DFT results

compound	space group	method	transverse sound velocity v_t of the polycrystalline aggregate [km s⁻¹]	Θ_D (elastic) [K]
ordered Mg0.5Cd1.5PbO4	R-3m	MACE-MPA-0 (machine-learned potential)	2.274	312.1
YLuScAlO6	R3	GGA-PBEsol	3.602	526.7
Si4GeC3	P-43m	GGA-PBE	5.525	776.4
Sn2SiGeO8	Pmmm	GGA-PBEsol	4.143	628.2
Rb4MoSeS3	R3m	PET-OMat-S (machine-learned potential)	1.462	147.7
MnCoAlIn	Imma	PET-OMat-S (machine-learned potential)	2.521	345.0
ordered In0.6Ga0.2Al0.2P	R3m	GGA-PBEsol	2.958	343.7
Cd6Zn3HgSe2Te8	C2	SevenNet-0 (machine-learned potential)	1.360	142.4
ordered ZnSn0.5Ge0.5O3	R3	rigid-ion Morse (force field)	3.294	501.7
ordered GaP0.25As0.5Sb0.25	Pmm2	MACE-MPA-0 (machine-learned potential)	2.559	293.0
SnPbSi2Ge4	Pm	PET-MAD-S 1.6 (machine-learned potential)	2.368	265.9
NdMn6Si3Ge3	P3m1	MACE-MPA-0 (machine-learned potential)	3.440	466.6
LaYP2O8	I-4m2	GGA-PBEsol	3.233	462.7
HfZr2N4	Imma	PET-MAD-S 1.6 (machine-learned potential)	3.663	513.5
ordered In0.5Ga0.5P0.5As0.5	Pm	GGA-PBEsol	2.677	308.1
LaZn3O4	P-43m	MACE-MPA-0 (machine-learned potential)	1.784	245.1